First-principles data

crystal & space group & system & theory & remark & result \\
\hline
film of V on SiGe(100) & - & - & r²SCAN & - & interface energy 0.203 J/m² \\
Fddd RuGa2(010) on P63mc CdSe(10-10) & - & - & r2SCAN+rVV10 & - & work of separation 1.37 J/m²; shortest distance across 2.58 Å; interface dipole -0.0208 eV \\
CdTe(110) [F-43m]/SiC$_{2}$N$_{4}$(110) [Pn-3m] heterojunction & - & - & r2SCAN+rVV10 with HSE06 band edges & - & valence offset (film less substrate) 1.70 eV; conduction offset (film less substrate) -2.57 eV \\
arsenene/PtO$_{2}$ bilayer & - & - & r2SCAN+rVV10 & - & binding energy 15.4 meV/Å²; spacing 3.03 Å \\
Cr(110)/YTaO$_{4}$(010) & - & - & r2SCAN+rVV10 with HSE06 band edges & - & electron barrier 1.15 eV \\
Ge$_{3}$N$_{4}$(10-10) [P31c]/SiO$_{2}$(100) [P4$_{1}$2$_{1}$2] heterojunction & - & - & r2SCAN+rVV10 with HSE06 band edges & - & valence offset (film less substrate) 2.32 eV; conduction offset (film less substrate) -1.41 eV \\
PrHg(110) [Pm-3m]/CaO$_{2}$(001) [I4/mmm] interface & - & - & r2SCAN+rVV10 & - & shortest distance across 2.23 Å; interface dipole 0.523 eV \\
LaCd(100) [Pm-3m]/NbGa$_{3}$(001) [I4/mmm] interface & - & - & r2SCAN+rVV10 & - & work of separation 3.01 J/m²; shortest distance across 3.08 Å; contact potential -1.70 eV \\
MoTi & Cmmm & (111) slab & r²SCAN & - & surface energy 2.36 J/m² \\
CuMnAs(001) [P4/nmm] on a TiP$_{2}$S$_{6}$(100) [Fdd2] substrate & - & - & r2SCAN+rVV10 with HSE06 band edges & this method failed a lab check: a barrier's change between two metals on one substrate & electron barrier 0.657 eV; hole barrier 1.67 eV \\
Fm-3m Co2MnSi(111) on Fm-3m Cu(111), fit 2 & - & - & r2SCAN+rVV10 & - & work of separation 3.59 J/m²; shortest distance across 2.23 Å; contact potential -1.29 eV \\
Zr$_{2}$InN(0001) [P6$_{3}$/mmc]/Al$_{2}$O$_{3}$(0001) [R-3c] interface & - & - & r2SCAN+rVV10 & this method failed a lab check: work of separation & work of separation 1.64 J/m² \\
Au(001)/Zr-ended CaZrO$_{3}$(010) & - & - & r2SCAN+rVV10 with HSE06 band edges & - & electron barrier 2.85 eV \\
LiPd(10-11) [P-6m2]/Cu(111) [Fm-3m] interface, fit 2 & - & - & r2SCAN+rVV10 & - & work of separation 2.54 J/m²; shortest distance across 2.31 Å; contact potential -1.24 eV \\
bilayer NaNbCl6 & - & - & r2SCAN+rVV10 & - & work of separation 0.227 J/m²; shear stiffness 15.2 GPa/nm; gap between the layers' outermost nuclei 0.113 Å \\
Bi$_{2}$Se$_{3}$(0001) [R-3m]/PbSe(100) [Fm-3m] heterojunction, fit 2 & - & - & r2SCAN+rVV10 with HSE06 band edges & - & valence offset (film less substrate) -0.950 eV; conduction offset (film less substrate) -1.04 eV \\
ErMg(100) [Pm-3m]/BaSiN$_{2}$(010) [Cmce] interface & - & - & r2SCAN+rVV10 & - & shortest distance across 2.48 Å; interface dipole 3.47 eV \\
Fe(110) on GeO2(100) (rutile structure) & - & - & r2SCAN+rVV10 with HSE06 band edges & - & electron barrier 0.438 eV \\
TaW & Cmmm & - & r²SCAN & - & volume 16.8 Å³ per atom \\
AlAsSb (Sb fraction 0.25)/AlAs heterojunction, strained to In$_{0.6875}$Ga$_{0.3125}$P (110) & - & - & HSE06 with spin–orbit coupling & - & electron barrier from the first layer into the second 0.0206 eV; hole barrier from the first layer into the second 0.382 eV; calculated first layer's gap 1.53 eV; calculated second layer's gap 1.93 eV \\
ZnTe(110) [F-43m]/La$_{2}$Hf$_{2}$O$_{7}$(110) [Fd-3m] heterojunction & - & - & r2SCAN+rVV10 with HSE06 band edges & - & valence offset (film less substrate) 2.42 eV; conduction offset (film less substrate) -1.45 eV \\
In0.75Al0.1875Ga0.0625As/In0.75Al0.1875Ga0.0625As0.75Sb0.25 on InAs(001) & - & - & HSE06 with spin–orbit coupling & - & electron barrier from the first layer into the second 0.0694 eV; hole barrier from the first layer into the second -0.177 eV; calculated first layer's gap 0.559 eV; calculated second layer's gap 0.451 eV \\
I41/amd Mo2N(001) on P42/mnm MgF2(100) & - & - & r2SCAN+rVV10 & - & shortest distance across 2.16 Å; interface dipole -0.444 eV \\
Au(001)/TaN-ended Ta$_{2}$N(11−21) & - & - & r2SCAN+rVV10 & - & work of separation 3.52 J/m²; work of adhesion (at most twice the metal's surface energy) 2.79 J/m²; contact angle 0 degrees; spacing 2.06 Å \\
RbLuO$_{2}$(0001) [R-3m]/YPO$_{4}$(100) [I4$_{1}$/amd] interface & - & - & r2SCAN+rVV10 & - & work of separation 0.315 J/m²; shortest distance across 3.08 Å; interface dipole -0.671 eV \\
AlFeSi & I4mm & - & r²SCAN & - & shear modulus 105 GPa; Young's modulus 259 GPa \\
SrLaN4 & C2 & - & r²SCAN & - & energy given off on taking up solid Cu 0.00 eV per Cu atom; mass that the first step takes up as Cu 0.0 % \\
Pd$_{3}$Te$_{2}$(110) [Cmcm]/AgCd$_{2}$GaS$_{4}$(010) [Pmn2$_{1}$] interface & - & - & r2SCAN+rVV10 & - & shortest distance across 2.40 Å; interface dipole -0.651 eV \\
Fd-3m ZnAl2O4(110) on Fd-3m MgAl2O4(110) & - & - & r2SCAN+rVV10 with HSE06 band edges & - & valence offset (film less substrate) 0.510 eV; conduction offset (film less substrate) -0.721 eV \\
Li$_{2}$O(111) [Fm-3m]/Ba$_{3}$V$_{2}$O$_{8}$(0001) [R-3m] interface & - & - & r2SCAN+rVV10 & - & work of separation 0.863 J/m²; shortest distance across 1.89 Å; interface dipole 1.50 eV \\
Mo$_{2}$GaC(0001) [P6$_{3}$/mmc]/ZnGeAs$_{2}$(110) [I-42d] interface & - & - & r2SCAN+rVV10 & - & shortest distance across 2.46 Å; interface dipole 0.203 eV \\
P63/mmc MoS2(0001) on Fm-3m LiI(111) & - & - & r2SCAN+rVV10 & - & work of separation 0.301 J/m²; shortest distance across 2.66 Å; interface dipole -0.0901 eV \\